First-principles data

Within r2SCAN + T-matrix and Boltzmann transport, substitutional rhenium in c-Si (charge -1, defect conc. 1E20 cm-3, w/o free-carrier scattering) (remark: this method missed its lab check on dopants that give free carriers) is found to have a loss of lattice thermal conductivity (LTC) at 300 K of 65 % and an increase in inverse thermal conductivity at 300 K of 11 m K/kW.

Within harmonic transition-state theory on rev-vdW-DF2, the reaction SiHN(C(CH3)(NCH3))(CH3)* → Me-amd* + SiH* on Sc/Si-terminated ScSi(010) (axes c < a < b) (Me-amd: N,N'-dimethylacetamidinate) (remark: this method missed its lab check on barriers; the program warned about an electronic state) is found to have a log10 of the forward rate coefficient in s⁻¹ at 200 °C of 12.6, a log10 of the forward rate coefficient in s⁻¹ at 300 °C of 12.6, a log10 of the forward rate coefficient in s⁻¹ at 400 °C of 12.7 and a log₁₀(k_−1/s⁻¹), reverse step, per site with θ = 1 for each reacting adsorbate, T = 300 °C of 1.9.

the noncentrosymmetric orthorhombic Pca2₁ polymorph of ZrO₂ ((111) film at +2% in-plane biaxial strain, single-domain switching, cross-plane oxygen motion through Pbcm) was studied in PBEsol (remark: the same calculation in r2SCAN+rVV10 missed its lab check; real films switch at far lower fields), where its intrinsic E_c from the steepest slope of the path (forward) equals 15.0 MV/cm and its backward-switching intrinsic E_c, from the steepest gradient of the energy–polarization path equals 15.0 MV/cm.

Within r2SCAN + SOC + Boltzmann transport with a constant relaxation time, La₂B₃Cl in P6̄m2, no. 187 (geometry optimized at the r²SCAN level) (remark: the same calculation in r2SCAN missed its lab check on Hall coefficients for a constant mean free path; the mean Hall coefficient's sign depends on the scattering that is assumed) is found to have a low-field ordinary Hall constant at 295 K for a field applied along the a direction (positive if hole-like) of 6.08 ×10⁻¹⁰ m³/C, a R_H (ordinary, B → 0, B ∥ c, T = 295 K, negative if electron-like) of 32.0 ×10⁻¹⁰ m³/C and an ordinary Hall effect (OHE) coefficient averaged over orientations at 295 K (weak field, negative for electrons) of 14.7 ×10⁻¹⁰ m³/C.

InCl₃ on amorphous Al₂O₃ with 7.2 OH/nm² (coverage 0.90 × 10¹⁴ cm⁻², molecular state) was studied in r2SCAN+rVV10 (remark: one small patch, and a learned potential made the glass; the surface is metastable, as it has a lower form; a bond of the surface opens), where its surface deformation energy equals 1.45 eV, its energy cost of distorting the adsorbate from its free geometry to its adsorbed geometry equals 1.71 eV, its interaction energy between the distorted adsorbate and distorted surface equals -5.64 eV, its nonlocal correlation contribution to the adsorption energy (dispersion) equals -0.48 eV, its ΔE_ZPE on adsorption equals 0.03 eV and its highest adsorbate harmonic frequency equals 353 cm^-1.

Lu₅Tl₃ in P6₃/mcm, no. 193 was studied in r2SCAN, where its lattice parameter a equals 8.777 Å and its unit cell dimension c equals 6.439 Å.

Within HSE06 on r2SCAN+rVV10 geometries, an anatase cell of 16 TiO₂ units with gallium replacing 1 of the titanium atoms and 1 Li in the interstices (lowest-energy configuration found, zero stress, space group C2) (remark: not checked against measurements) is found to have a calculated band gap of 3.7 eV.

An O atom (bonded to 3 In and 1 Zn; 2.65 Å from the defect) at an O vacancy holding two H (charge 0; as two H on metals; the missing O was bonded to 3 In and 1 Ga; nearest metals Ga at 1.9 Å, In at 2.3 Å, In at 2.3 Å, In at 2.4 Å and In at 3.5 Å) in amorphous In-Ga-Zn-O (In:Ga:Zn = 5:1:3) was studied in r2SCAN (remark: not checked against measurements; a learned potential made the glass; with the core hole its sign may differ), where its O 1s binding energy shift in the initial-state approximation, relative to the O mean in the pristine film equals 0.06 eV and its O 1s binding energy shift without final-state effects, relative to the same atom in the absence of the defect equals 0.13 eV.